Calculated properties

Crystal; Symmetry; System; Method; Result
trigonal LaAl₂Si₂; P-3m1, #164; biaxially strained by +3% in the (0001) plane; PBEsol+D3; "density of states within about 0.2 eV of the Fermi energy 0.374 states/eV per atom; strain energy per atom 13.72 meV atom⁻¹; ⟨σ∥⟩ (tension positive) 3.420 GPa"
cubic RbKZn₂F₆; Fm-3m, #225; -; PBEsol; cell volume per atom 14 Å³/atom